Simulation summary

Crystal, Case, Functional, Remark, Result
gaseous SnH2(NH3), name: amminedihydridotin, binary-encounter-Bethe (BEB) theory on G0W0 levels//ωB97X-D3(BJ), not checked against measurements, 8 eV total electron ionisation (EI) cross-section 0.117 Å²; 10 eV total electron ionisation (EI) cross-section 0.997 Å²; 12 eV total electron ionisation (EI) cross-section 2.17 Å²; 15 eV total electron ionisation (EI) cross-section 3.76 Å²; 20 eV total electron ionisation (EI) cross-section 5.87 Å²; 30 eV total electron ionisation (EI) cross-section 8.29 Å²
gaseous LuCl2, name: lutetium dichloride, binary-encounter-Bethe (BEB) theory on G0W0 levels//ωB97X-D3(BJ), not checked against measurements, 8 eV total electron ionisation (EI) cross-section 0.0953 Å²; 10 eV total electron ionisation (EI) cross-section 0.388 Å²; 12 eV total electron ionisation (EI) cross-section 0.725 Å²; 15 eV total electron ionisation (EI) cross-section 2.59 Å²; 20 eV total electron ionisation (EI) cross-section 5.29 Å²; 30 eV total electron ionisation (EI) cross-section 8.63 Å²
gaseous Cr(CO)4(N2), name: tetracarbonyl(dinitrogen)chromium, binary-encounter-Bethe (BEB) theory on G0W0 levels//ωB97X-D3(BJ), not checked against measurements, 8 eV total electron ionisation (EI) cross-section 0.0621 Å²; 10 eV total electron ionisation (EI) cross-section 0.700 Å²; 12 eV total electron ionisation (EI) cross-section 1.31 Å²; 15 eV total electron ionisation (EI) cross-section 2.19 Å²; 20 eV total electron ionisation (EI) cross-section 5.42 Å²; 30 eV total electron ionisation (EI) cross-section 11.4 Å²
gaseous Mo(CO), name: carbonylmolybdenum, binary-encounter-Bethe (BEB) theory on G0W0 levels//ωB97X-D3(BJ), not checked against measurements, 8 eV total electron ionisation (EI) cross-section 0.341 Å²; 10 eV total electron ionisation (EI) cross-section 1.56 Å²; 12 eV total electron ionisation (EI) cross-section 2.69 Å²; 15 eV total electron ionisation (EI) cross-section 4.13 Å²; 20 eV total electron ionisation (EI) cross-section 6.32 Å²; 30 eV total electron ionisation (EI) cross-section 8.88 Å²
gaseous RhCp(CO)(thf), name: carbonyl(cyclopentadienyl)(tetrahydrofuran)rhodium, binary-encounter-Bethe (BEB) theory on G0W0 levels//ωB97X-D3(BJ), not checked against measurements, 8 eV total electron ionisation (EI) cross-section 0.644 Å²; 10 eV total electron ionisation (EI) cross-section 2.14 Å²; 12 eV total electron ionisation (EI) cross-section 3.93 Å²; 15 eV total electron ionisation (EI) cross-section 7.60 Å²; 20 eV total electron ionisation (EI) cross-section 14.9 Å²; 30 eV total electron ionisation (EI) cross-section 25.6 Å²
gaseous Ga(SiH3), name: (silyl)gallium, binary-encounter-Bethe (BEB) theory on G0W0 levels//ωB97X-D3(BJ), not checked against measurements, 8 eV total electron ionisation (EI) cross-section 0.0971 Å²; 10 eV total electron ionisation (EI) cross-section 0.801 Å²; 12 eV total electron ionisation (EI) cross-section 1.42 Å²; 15 eV total electron ionisation (EI) cross-section 3.06 Å²; 20 eV total electron ionisation (EI) cross-section 5.34 Å²; 30 eV total electron ionisation (EI) cross-section 7.85 Å²
gaseous BeMe, name: methylberyllium, binary-encounter-Bethe (BEB) theory on G0W0 levels//ωB97X-D3(BJ), not checked against measurements, 8 eV total electron ionisation (EI) cross-section 0.0106 Å²; 10 eV total electron ionisation (EI) cross-section 0.361 Å²; 12 eV total electron ionisation (EI) cross-section 0.712 Å²; 15 eV total electron ionisation (EI) cross-section 1.50 Å²; 20 eV total electron ionisation (EI) cross-section 2.90 Å²; 30 eV total electron ionisation (EI) cross-section 4.59 Å²
gaseous SnH, name: tin monohydride, binary-encounter-Bethe (BEB) theory on G0W0 levels//ωB97X-D3(BJ), not checked against measurements, 8 eV total electron ionisation (EI) cross-section 0.248 Å²; 10 eV total electron ionisation (EI) cross-section 0.905 Å²; 12 eV total electron ionisation (EI) cross-section 1.84 Å²; 15 eV total electron ionisation (EI) cross-section 2.94 Å²; 20 eV total electron ionisation (EI) cross-section 4.40 Å²; 30 eV total electron ionisation (EI) cross-section 5.68 Å²
gaseous ZrH2, name: zirconium dihydride, binary-encounter-Bethe (BEB) theory on G0W0 levels//ωB97X-D3(BJ), not checked against measurements, 8 eV total electron ionisation (EI) cross-section 0.272 Å²; 10 eV total electron ionisation (EI) cross-section 0.945 Å²; 12 eV total electron ionisation (EI) cross-section 2.08 Å²; 15 eV total electron ionisation (EI) cross-section 3.65 Å²; 20 eV total electron ionisation (EI) cross-section 5.42 Å²; 30 eV total electron ionisation (EI) cross-section 7.03 Å²
gaseous SiH(NEt2)2, name: bis(diethylamido)hydridosilicon, binary-encounter-Bethe (BEB) theory on G0W0 levels//ωB97X-D3(BJ), not checked against measurements, 8 eV total electron ionisation (EI) cross-section 0.198 Å²; 10 eV total electron ionisation (EI) cross-section 0.964 Å²; 12 eV total electron ionisation (EI) cross-section 1.96 Å²; 15 eV total electron ionisation (EI) cross-section 5.18 Å²; 20 eV total electron ionisation (EI) cross-section 12.5 Å²; 30 eV total electron ionisation (EI) cross-section 23.1 Å²
gaseous Ir(hfac)(C2H4), name: (ethylene)(hexafluoroacetylacetonato)iridium, binary-encounter-Bethe (BEB) theory on G0W0 levels//ωB97X-D3(BJ), not checked against measurements, 8 eV total electron ionisation (EI) cross-section 0.0317 Å²; 10 eV total electron ionisation (EI) cross-section 0.884 Å²; 12 eV total electron ionisation (EI) cross-section 2.22 Å²; 15 eV total electron ionisation (EI) cross-section 4.55 Å²; 20 eV total electron ionisation (EI) cross-section 9.69 Å²; 30 eV total electron ionisation (EI) cross-section 18.8 Å²
gaseous MoCpCl(CO), name: carbonylchloro(cyclopentadienyl)molybdenum, binary-encounter-Bethe (BEB) theory on Hartree-Fock orbitals with an ωB97M-V threshold, not checked against measurements, 8 eV total electron ionisation (EI) cross-section 0.0894 Å²; 10 eV total electron ionisation (EI) cross-section 0.535 Å²; 12 eV total electron ionisation (EI) cross-section 1.49 Å²